Simulation summary

With r²SCAN+rVV10, we obtain for the reaction Si-H* + MoOCl4 → Si-(MoOCl4·H)* on 4H-SiC(0001) surface with each outermost Si atom capped by a single H (0.98 nm² surface unit cell) (remark: on the hexagonally stacked one of this polytype's two terraces) a d(H–Mo) of the new bond in the product of 1.64 Å and a d(O–Si) of the new bond in the product of 1.68 Å.